Computed values

1T-niobium disulfide, +1.2% uniaxial strain along [1-100] | GFN1-xTB (tight binding) | computed energy gap 0.00 eV; vs experimental value: unstrained NbS2 (phase not stated): band gap 0 eV (a metal, no gap)
rock-salt gallium telluride, +0.5% uniaxial strain along [110] | r2SCAN | ρ 6.501 g/cm³ | ⟨d<sub>NN</sub>⟩ 2.925 Å | shortest Ga–neighbor distance in the first coordination shell 2.925 Å | first-shell Ga bond distance (max.) 2.935 Å | average Poisson strain -0.167 %; vs experimental value: unstrained GaTe (monoclinic, C2/m): density 5.44 g/cm³
triclinic Bi<sub>4</sub>Rh<sub>3</sub>CoP<sub>4</sub> (P1, No. 1) | AM05 | electronic DOS in a window of about ±0.4 eV centered on the Fermi energy 0.279 states/eV per atom
V4Mn (I4/m) | PBEsol (remark: without LO-TO splitting) | maximum zone-center phonon frequency (no LO-TO splitting) 321 1/cm
cubic Fe (iron) (Fm-3m, No. 225), +1.2% shear strain between [001] and [110] | LDA | electronic DOS in a window of about ±0.2 eV centered on the Fermi energy 1.521 states/eV per atom | average v<sub>F</sub> 3.951 10⁵ m/s | maximum spin magnetic moment on a single atom 0.000 Bohr magnetons | strain-induced change in total energy 1.244 meV per atom | shear stress component 3.326 GPa; vs experimental value: unstrained Fe (γ, Fm-3m): ordered moment 0.7 μB (for Fe, neutron diffraction)
rhombohedral Al<sub>7</sub>P<sub>4</sub>Sb<sub>3</sub> (R3, No. 146), -3% biaxial strain in the (11-20) plane, other dimensions held | TPSSh | computed smallest valence-to-conduction band gap at the same k-point 1.953 eV
orthorhombic IrB<sub>2</sub> (iridium diboride) (Pmmn, No. 59), at 20 GPa | HSE06 | electronic DOS in a window of about ±0.2 eV centered on the Fermi energy 0.203 states/eV per atom
trigonal Ti<sub>2</sub>Al<sub>2</sub>BaO<sub>8</sub> (P-3, No. 147) | rigid-ion Morse (force field) | bulk modulus 66 GPa
monoclinic TiHfSSe<sub>3</sub> (Pm, No. 6) | N12-SX | computed smallest valence-to-conduction band gap at the same k-point 0.747 eV
monoclinic MgCd<sub>2</sub>S<sub>3</sub> (Cc, No. 9) | PET-OMat-S (machine-learned potential) | bulk modulus 54 GPa
tetragonal InNa<sub>2</sub>H<sub>5</sub> (P4/mmm, No. 123) | r2SCAN | volume per atom 14.7 Å³/atom
Rh2ZnPtBi8 (I4/mmm) | PET-OMat-S (machine-learned potential) | volume per atom 26.8 Å³/atom
orthorhombic Co<sub>2</sub>VHf<sub>3</sub>Ge<sub>3</sub> (Amm2, No. 38) | PBEsol | bulk modulus 178 GPa
monoclinic Pt<sub>5</sub>Fe (C2/m, No. 12) | PET-OMat-S (machine-learned potential) | bulk modulus 166 GPa
triclinic Ag<sub>6</sub>Au<sub>2</sub>Mn (P-1, No. 2), +1% uniaxial strain along [100] | PBEsol | cell length a 4.037 Å | b lattice parameter 6.313 Å | c-axis lattice parameter 6.474 Å | ρ 12.26 g/cm³ | ⟨d<sub>NN</sub>⟩ 2.813 Å | shortest Au–neighbor distance in the first coordination shell 2.792 Å
cubic VMgF<sub>6</sub> (Fm-3m, No. 225) | PBEsol | magnetic moment 0.12 Bohr magnetons per atom
tetragonal ScSb<sub>2</sub>O<sub>4</sub>Cl (P4/mmm, No. 123), on the lattice of LuSb2O4Cl | WC | computed smallest valence-to-conduction band gap at the same k-point 1.364 eV
TaP (I41md) | LDA | volume per atom 15.2 Å³/atom
monoclinic Co<sub>4</sub>Ir (C2/m, No. 12), -2.4% uniaxial strain along [100], other dimensions held | PBEsol | ⟨d<sub>NN</sub>⟩ 2.426 Å | shortest Co–neighbor distance in the first coordination shell 2.412 Å | first-shell Co bond distance (max.) 2.587 Å
tetragonal AuIr<sub>3</sub>Y<sub>4</sub> (P4/mmm, No. 123) | r²SCAN-L | ΔH<sub>f</sub> -0.90 eV atom⁻¹
cubic ZnCdTl<sub>2</sub>F<sub>6</sub> (Fm-3m, No. 225) | optB88-vdW | volume per atom 16.0 Å³/atom
tetragonal Cd<sub>5</sub>FeY (P4/mmm, No. 123), on the lattice of YFeIn5 | MACE-MPA-0 (machine-learned potential) | bulk modulus 48 GPa
trigonal TiHf<sub>2</sub>S<sub>2</sub>Se<sub>4</sub> (P3m1, No. 156) | rVV10 | computed energy gap 0.00 eV
monoclinic GaBi<sub>3</sub>S<sub>3</sub>Te<sub>3</sub> (Pm, No. 6), on the lattice of Bi3SbS3Te3 | r²SCAN+rVV10 | ⟨d<sub>NN</sub>⟩ 2.682 Å | mean bond length between the Ga site and its 6 nearest neighbours 2.916 Å
tetragonal Zn<sub>5</sub>AgIr<sub>2</sub> (I4/mmm, No. 139), +0.5% uniaxial strain along [100] | PBEsol | electronic DOS in a window of about ±0.2 eV centered on the Fermi energy 0.384 states/eV per atom | strain-induced change in total energy 0.212 meV per atom | uniaxial stress σ (positive in tension) 0.930 GPa
trigonal Pd<sub>2</sub>CoTi<sub>2</sub>Si<sub>4</sub> (P-3m1, No. 164), +1.6% uniaxial strain along [11-20] | r2SCAN | average Poisson strain -0.559 %
tetragonal Ni<sub>6</sub>TiSi (P4/mmm, No. 123) | rMS-RPBEl | electronic DOS in a window of about ±0.2 eV centered on the Fermi energy 0.463 states/eV per atom
tetragonal ZnLa<sub>2</sub>Sb<sub>4</sub> (P-4m2, No. 115) | PET-MAD-S 1.6 (machine-learned potential) | volume per atom 28.8 Å³/atom
rhombohedral RbBr (rubidium bromide) (R3m, No. 160) | r2SCAN | computed smallest valence-to-conduction band gap at the same k-point 4.746 eV; vs experimental value: RbBr (Fm-3m): band gap 7.7 eV (single crystal)
orthorhombic AuLuBaS<sub>2</sub>Te (Cmcm, No. 63) | HSE06 (remark: doubtful: differences from other cells or methods may come from unequal k-meshes, smearings or other settings) | computed energy gap 1.39 eV
rhombohedral Bi<sub>2</sub>BaO<sub>4</sub> (R-3m, No. 166) | rev-vdW-DF2 | min. optical phonon freq. at Γ (imag. as negative) 39.24 1/cm
tetragonal Fe<sub>3</sub>Pd<sub>2</sub>Co<sub>2</sub> (I4mm, No. 107) | PET-OMat-S (machine-learned potential) (remark: doubtful: it relaxed to a cell whose proportions differ from the given one's by over 8%) | volume per atom 12.8 Å³/atom